crystal	case	functional	remark	log10 of the net rate per site in s⁻¹, ignoring competing reactions (150 °C)	log10 of the net rate per site in s⁻¹, ignoring competing reactions (250 °C)	log10 of the net rate per site in s⁻¹, ignoring competing reactions (350 °C)	log10 of the net rate per site in s⁻¹, ignoring competing reactions (450 °C)
Si(110) covered by a monolayer of hydrogen (one atom bound to each uppermost Si)	reaction RuCp2 → Ru(C5H5)* + C5H5* (opening one of the surface's Si-Si bonds; RuCp2 = bis(cyclopentadienyl)ruthenium), A = 1.25 nm², P = 10 Pa	transition-state theory on r2SCAN+rVV10	this method missed its lab check on sticking probabilities; from a constrained structure, not a true saddle; the product isn't quite the equation's; with estimated vibrations	-33.7	-27.0	-22.5	-19.2
bare TiN(100)	reaction C4H7O* + H2O → butanal + OH* at a full inhibitor layer of butanal (bound by butanal → C4H7O* + ½ H2; 5.6 per nm²), 1.78 nm² cell, gas at 10 Pa	transition-state theory on r2SCAN+rVV10	this method missed its lab check on layers' densities and losses; includes a rearrangement of the surface; other bonds change too; the loss may only thin the layer	4.7	4.6	4.4	4.1